## iridium (100) surface, bare before adsorption, with 6.8 × 10¹⁴ Cl atoms/cm² adsorbed, 1.18 nm² supercell
r2SCAN+rVV10 results
remark: from a provisional projection
mean ICOHP of the intact back bonds to Ir before the modification (surface Ir bonded to 1 Cl of the added atoms): -1.62 eV
mean ICOHP of the intact back bonds to Ir after the modification (surface Ir bonded to 1 Cl of the added atoms): -1.53 eV